DFT results

Task: estimate the DFT-r2SCAN result for the cubic IrFeRuSi (110) surface (F-43m, cubic) (4.2 Å film).
Answer: surface energy 2.15 J/m²